DFT results

With PBEsol, we obtain for the (100) surface of YSc4N5 in I4/m (10.8 Å film) an E_surf of 1.7 J/m².
With PBEsol, we obtain for tetragonal Ag₂Al in P4/nmm, No. 129 (remark: doubtful) a N(E) within ~0.2 eV of EF of 0.308 states/eV per atom.
Calculations on Ge substituting for O (4-fold site) in perovskite YTiO3 in Pnma (1 in 24) with HSE06 yield a theoretical E_LUMO − E_HOMO of 0.779 eV, a net spin magnetization integrated over the cell of 6 μB and a largest on-site spin moment of 0.837 μB.
With HSE06, we obtain for Ni_Ag (5-fold site) in tetragonal Sr₂PdAg₃Sb₄ in P4̄m2, No. 115 (x_Ni = 6.67%) a N(E) within ~0.4 eV of EF of 0.328 states/eV per atom.